Calculations on Ba3NBr3 (No. 12) with r²SCAN+rVV10 yield an electron density of states mass of 0.40 m_e, an effective density of conduction states at 300 K of 6.3e+18 per cm³, a distance to the next conduction band of 0.91 eV, a hole mass of 6.7 m_e, a hole density of states mass of 5.5 m_e and an effective density of valence states at 300 K of 3.3e+20 per cm³.
With r2SCAN, we obtain for CeSr3Na2O6 (No. 12) an electron density of states mass of 38 m_e, an effective density of conduction states at 300 K of 5.8e+21 per cm³, a distance to the next conduction band of 0.23 eV, a hole mass of 2.6 m_e, a hole density of states mass of 7.6 m_e and an effective density of valence states at 300 K of 5.3e+20 per cm³.